Simulation summary

[GGA-PBEsol] orthorhombic CrB, shear strain of +3.6% between the [100] and [010] directions: density of states within about 0.2 eV of the Fermi level = 0.665 states/eV per atom, mean Fermi velocity = 3.427 10⁵ m/s, energy relative to the unstrained cell = 7.742 meV/atom, shear stress = 8.463 GPa
[optB86b-vdW] Ni2Ga2Al (P-3m1), (0001) biaxial strain, ε = -1%: density of states within about 0.2 eV of the Fermi level = 0.267 states/eV per atom, energy relative to the unstrained cell = 2.848 meV/atom, mean in-plane stress, positive in tension = -3.110 GPa
[SG4] Zn2Cu3Ge (R-3m): density of states within about 0.2 eV of the Fermi level = 0.271 states/eV per atom
[HSE] Pt5Al3 (Cmmm): density of states within about 0.2 eV of the Fermi level = 0.238 states/eV per atom
[HSE03] tau-MnAl (P4/mmm), (110) biaxial strain, ε = -1.6%: density of states within about 0.2 eV of the Fermi level = 0.382 states/eV per atom, spin polarisation near the Fermi level = -49.27 %, largest spin moment on one atom = 3.877 μB [measured: unstrained MnAl (τ, P4/mmm): ordered moment 1.94 μB (for Mn)]
[DFT-LDA] TiMnIrNi (Pmmm) (remark: not the ground state): density of states within about 0.2 eV of the Fermi level = 1.000 states/eV per atom, mean Fermi velocity = 2.722 10⁵ m/s, spin polarisation near the Fermi level = -17.89 %, largest spin moment on one atom = 2.892 μB
[r²SCAN+rVV10] TiTaN2 (Pmmn), using the TiMoN2 cell parameters: density of states within about 0.2 eV of the Fermi level = 0.350 states/eV per atom
[WC] Ti4Al (I4/m), on the lattice of Zr4Al: density of states within about 0.2 eV of the Fermi level = 1.528 states/eV per atom, spin polarisation near the Fermi level = 7.41 %, largest spin moment on one atom = 0.162 μB